First-principles data

[DFT-HSE06] CaSiN [P3̄m1, #164]: computed band gap = 0.33 eV
[DFT-HSE06] LaSiTe3 [R-3]: computed band gap = 1.67 eV
[DFT-HSE06] ellisite (Tl₃AsS₃): computed band gap = 1.72 eV
[DFT-r2SCAN] Ca-Zn-In compound CaZn₂In [P6₃/mmc, #194]: computed band gap = 0.00 eV